We ran DFT (PBEsol) on ordered Ta0.5Nb0.5AsSb0.25P0.75 [Cm, #8] and found that its energy of mixing from TaNbAs2P2 and TaNbAs2Sb2 in the Cm structure is 15.21 meV/atom.